Calculations on monoclinic SnPb5SeTeS4 [Pm] with PBEsol yield a SnPb5SeTe5–SnPb5SeS5 mixing energy (Pm endmembers as reference) of 24.93 meV per atom.